When HfPdAgAl (space group F-43m) (on the lattice of HfPdAgIn) is calculated with DFT-PBEsol, the phonon-limited resistivity at 300 K is 53.3 μΩ cm.

When TaRhPt (space group P63/mmc) is calculated with PET-MAD-S 1.6 (machine-learned potential) (remark: without LO-TO splitting), the highest zone-center phonon frequency is 204 cm-1.

We ran mBEEF on NiCu2Zn (space group Fm-3m) and found that its density of states within about 0.2 eV of the Fermi level is 0.417 states/eV per atom and its mean Fermi velocity is 7.646 10⁵ m/s.

We ran hybrid DFT (HSE06) on Mn2Ru4Al3In3 (space group I4/mmm) and found that its volume is 15.7 Å³/atom.

When IrPt4Al5 (space group P4/m) is calculated with DFT (r2SCAN) (remark: doubtful), the density of states within about 0.2 eV of the Fermi level is 0.295 states/eV per atom.

When LiCaIrH6 (space group F-43m) is calculated with DFT (LDA), the formation energy is -0.72 eV/atom.

When BaSrAlGa3O8 (space group P3) is calculated with DFT (r2SCAN), the mean electronic relative permittivity is 3.165, the long-wavelength refractive index (mean over directions) is 1.779 and the birefringence (extraordinary less ordinary index) is -0.053.

When Ba2Ca2SiGeSe8 (space group Pm) (on the lattice of Ba2Ca2SiGeS8) is calculated with r2SCAN+rVV10, the theoretical band gap is 1.92 eV.

When Al3Rh2 (space group P-3m1) is calculated with DFT-PBEsol (remark: without LO-TO splitting), the highest zone-center phonon frequency is 350 cm-1.

When MgNi2Zn3 (space group P6/mmm) is calculated with DFT-PBEsol (remark: without LO-TO splitting), the highest zone-center phonon frequency is 326 cm-1.

When MgHfZnGa (space group Pmmm) (+0.75% biaxial strain in the (010) plane) is calculated with AM05, the density of states within about 0.2 eV of the Fermi level is 0.337 states/eV per atom, the mean Fermi velocity is 6.303 10⁵ m/s, the energy relative to the unstrained cell is 1.035 meV/atom and the mean in-plane stress, positive in tension is 1.330 GPa.

We ran DFT-PBEsol on CaBiO3 (space group R3) (at 5 GPa) and found that its theoretical smallest direct gap is 2.104 eV.

When HfZrGe2O8 (space group I-4m2) (+1.6% biaxial strain in the (100) plane, other dimensions held) is calculated with DD-r2SCANH, the theoretical band gap is 7.12 eV.

We ran PET-MAD-S 1.6 (machine-learned potential) on VGe2 (space group I4/mmm) (+5.4% shear strain between [001] and [110]) (remark: without LO-TO splitting) and found that its highest zone-center phonon frequency is 271 cm-1.

We ran MS1 on La2AsSe (space group P4/mmm) and found that its formation energy is -1.91 eV/atom.

We ran DFT-PBEsol on stannite-type Cu2CdSiTe4 (-2% uniaxial strain along [100]) and found that its volume is 27.1 Å³/atom.

When LaPdP (space group P-6m2) is calculated with DFT (r2SCAN), the formation energy is -1.43 eV/atom.

When LaLiSTe (space group R-3m) is calculated with DFT-PBEsol, the elastic Debye temperature is 229.1 K.

When Sc6Pd3LiAg2 (space group Immm) is calculated with DFT (LDA) (remark: doubtful: it includes the strain energy of another functional's geometry), the formation energy is -0.55 eV/atom.

When V2PtS4Se2 (space group C2/m) is calculated with r2SCAN+D3(BJ), the density of states within about 0.2 eV of the Fermi level is 0.341 states/eV per atom, the spin polarisation near the Fermi level is 54.20 % and the largest spin moment on one atom is 1.218 μB.

We ran N12 on AuInAg2 (space group P4/mmm) (on the lattice of AuInSn2) (remark: doubtful) and found that its mean Fermi velocity is 8.621 10⁵ m/s.

We ran DFT-PBEsol on CuCdAlS3 (space group Cm) (+2% biaxial strain in the (001) plane, other dimensions held) and found that its energy relative to the unstrained cell is 8.275 meV/atom and its mean in-plane stress, positive in tension is 3.170 GPa.

When kotulskite (PdTe) (space group P63/mmc) (+2.4% uniaxial strain along [1-100]) is calculated with v2-sregTM, the density of states within about 0.2 eV of the Fermi level is 0.523 states/eV per atom.

When SnSi2 (space group I-4m2) (-1% biaxial strain in the (001) plane) is calculated with DFT (r2SCAN), the strain normal to the (001) plane is 0.793 %.

We ran hybrid DFT (HSE06) on CaLi2SiSTe3 (space group Cm) and found that its theoretical band gap is 1.79 eV.

When SrTiSi2O7 (space group Cmcm) (-0.75% uniaxial strain along [001]) is calculated with hybrid DFT (HSE06), the volume is 12.5 Å³/atom.

When MgCd4S5 (space group I-4) is calculated with DFT-PBEsol, the mean electronic relative permittivity is 5.751 and the long-wavelength refractive index (mean over directions) is 2.398.

We ran DFT (r2SCAN) on Al6As5Sb (space group P-4m2) (at 2 GPa) and found that its lattice constant a is 4.041 Å, its lattice constant c is 17.11 Å, its density is 3.912 g/cm³, its mean distance to the nearest neighbour is 2.462 Å, its shortest distance from As to its first shell of neighbours is 2.449 Å and its longest distance from As to its first shell of neighbours is 2.452 Å.

We ran DFT (r2SCAN) on CuSiO3 (space group R-3) and found that its density is 5.241 g/cm³, its mean distance to the nearest neighbour is 1.809 Å, its lattice constant a is 4.718 Å, its lattice constant c is 13.77 Å and its mean distance from the Cu site to its 3 nearest neighbours is 1.998 Å.

When GeSi8C (space group R3m) (+1.5% biaxial strain in the (10-10) plane) is calculated with PET-OMat-S (machine-learned potential), the volume is 19.0 Å³/atom.

When MgY3C (space group Pm-3m) (+3% uniaxial strain along [110]) is calculated with HISS+SOC, the density of states within about 0.2 eV of the Fermi level is 0.759 states/eV per atom, the energy relative to the unstrained cell is 8.610 meV/atom and the uniaxial stress, positive in tension is 3.548 GPa.

We ran WC on TaPt (space group R-3m) and found that its density of states within about 0.2 eV of the Fermi level is 0.746 states/eV per atom and its mean Fermi velocity is 5.641 10⁵ m/s.